formula; space group; method; remark; result; expt.
CuAu-ordered CuInS2; -; r2SCAN; -; "hole mass (harmonic mean over directions) 0.235 m_e; shear modulus (Hill average) 27.40 GPa; Young's modulus (Hill average) 73.20 GPa; elastic constant C11 125.5 GPa; elastic constant C12 38.24 GPa"; CuInS2 (roquesite, I-42d): hole mass = 1.3 m_e (Hall effect)
Sc3Al2AgSe8; R3m; PBEsol; doubtful: the gap is so narrow that the bands may be inverted; hole mass (harmonic mean over directions) 0.353 m_e; -
hexagonal FrLaO2; P63/mmc; r2SCAN; doubtful; hole mass (harmonic mean over directions) 1.249 m_e; -
trigonal Rb4SSe3; P3m1; HLE16; -; hole mass (harmonic mean over directions) 2.147 m_e; -
Li3Ag2AuF6; C2/m; PBEsol; doubtful; hole mass (harmonic mean over directions) 0.853 m_e; -
Na3NbS2Se2; Fmm2; LDA; -; hole mass (harmonic mean over directions) 0.669 m_e; -
trigonal Hf2S2Se4Zr; P3m1; vdW-DF-cx; -; hole mass (harmonic mean over directions) 0.264 m_e; -
tetragonal ClLaO2Pb; I4mm; PBEsol; -; "hole mass (harmonic mean over directions) 1.641 m_e; shear modulus (Hill average) 21.92 GPa; Young's modulus (Hill average) 54.90 GPa; elastic constant C11 108.0 GPa; elastic constant C12 46.29 GPa"; -
orthorhombic LaN3W; Cmcm; r2SCAN; doubtful; hole mass (harmonic mean over directions) 1.226 m_e; -
monoclinic MnPbSr2Te4; P2/m; HSE06; -; "hole mass (harmonic mean over directions) 0.618 m_e; largest spin moment on one atom 4.764 μB"; -
triclinic Ag2AlCdGaS8Zn3; P1; r2SCAN; -; "hole mass (harmonic mean over directions) 0.654 m_e; highest zone-centre vibration of the computed cell 442.0 cm⁻¹; energy of mixing from Ag2CdZn3Ga2S8 and Ag2CdZn3Al2S8 in the P1 structure 0.323 meV/atom"; -
tetragonal HNSr; I4mm; OFR2; -; hole mass (harmonic mean over directions) 0.848 m_e; -
tetragonal Au2CuTe4V; P-42m; HISS; -; "hole mass (harmonic mean over directions) 0.316 m_e; shear modulus (Hill average) 15.49 GPa; Young's modulus (Hill average) 39.37 GPa; elastic constant C11 52.57 GPa; elastic constant C12 18.60 GPa; elastic constant C13 17.06 GPa"; -
rhombohedral AuK5Sb2; R-3m; PBEsol; doubtful; hole mass (harmonic mean over directions) 0.862 m_e; -
tetragonal CdMg2Se4Zn; I-42m; r²SCAN+D3(BJ); -; hole mass (harmonic mean over directions) 0.409 m_e; -
trigonal Li2NaP2Y; P-3m1; mBJ; -; hole mass (harmonic mean over directions) 0.394 m_e; -
SrZnO2; P3121; BEEF-vdW; -; "hole mass (harmonic mean over directions) 2.948 m_e; shear modulus (Hill average) 27.55 GPa; Young's modulus (Hill average) 74.84 GPa; elastic constant C11 133.5 GPa; elastic constant C12 83.94 GPa"; -
tetragonal AsRbSr; P4/nmm; PBEsol; -; "hole mass (harmonic mean over directions) 0.840 m_e; shear modulus (Hill average) 7.44 GPa; Young's modulus (Hill average) 19.71 GPa; elastic constant C11 36.57 GPa; elastic constant C12 3.16 GPa"; -
SnGeBi2Te5; R3m; r²SCAN+rVV10; -; hole mass (harmonic mean over directions) 0.245 m_e; -
tetragonal CuNa2O2Rb; I4mm; TASK; doubtful; hole mass (harmonic mean over directions) 3.768 m_e; -
hexagonal OSb2Sr2Zn2; P63/mmc; AM05; -; hole mass (harmonic mean over directions) 0.129 m_e; -
monoclinic HSSeY; Pm; r²SCAN+D3(BJ); -; "hole mass (harmonic mean over directions) 0.617 m_e; highest zone-centre vibration of the computed cell 2635 cm⁻¹; energy of mixing from YHSe2 and YHS2 in the Pmn21 structure 8.909 meV/atom"; -
tetragonal Cd2GaNaSe4; I-42m; r²SCAN+D3(BJ); -; "hole mass (harmonic mean over directions) 0.379 m_e; highest zone-centre vibration of the computed cell 252.8 cm⁻¹"; -
tetragonal BiCa4ClTe2; I4/mmm; BLYP; doubtful; hole mass (harmonic mean over directions) 0.521 m_e; -
orthorhombic BaPb3S4; Cmmm; GLLB-SC; doubtful; hole mass (harmonic mean over directions) 0.211 m_e; -
tetragonal F6MgRa2; I4/mmm; OFR2; doubtful; hole mass (harmonic mean over directions) 3.211 m_e; -
Ge4S2SeTe; Cm; LDA; doubtful: the gap is so narrow that the bands may be inverted; hole mass (harmonic mean over directions) 0.075 m_e; -
B5N4As; I-4; PBEsol; -; "hole mass (harmonic mean over directions) 0.613 m_e; shear modulus (Hill average) 271.3 GPa; Young's modulus (Hill average) 622.0 GPa; elastic constant C11 621.6 GPa; elastic constant C12 104.7 GPa"; -
monoclinic BrC2LiN2; C2/m; r2SCAN; -; hole mass (harmonic mean over directions) 1.410 m_e; -
LiInRuH6; P312; TASK; doubtful; hole mass (harmonic mean over directions) 3.852 m_e; -
Li3Ti3Ir3Sn2Si; Imm2; r2SCAN; doubtful; hole mass (harmonic mean over directions) 0.811 m_e; -
TlInTeS4; I-4; r2SCAN; doubtful; hole mass (harmonic mean over directions) 2.021 m_e; -